DFT results

## TaNbN2 (P-6, #174), C atom occupying a N lattice site, site fraction 1/18
r2SCAN results
density of states within about 0.4 eV of the Fermi level: 0.094 states/eV per atom

## B2 FeRh (Pm-3m), (110) surface, 10.5 Å film
PBEsol results
surface energy: 2.20 J/m²

## Cs2Os4O11N (P1, #1), distant pair
PBEsol results
density of states within about 0.4 eV of the Fermi level: 0.533 states/eV per atom
interaction energy of the pair (negative for attraction): 0.161 eV

## Mo4S3Se4Te (Pm, #6), neutral Mo vacancy (next to 3 S, 2 Se and 1 Te), 24-site supercell, all Δμ = 0 relative to the elemental phases
LDA results
remark: doubtful: it includes the strain energy of another functional's geometry
formation energy: 4.69 eV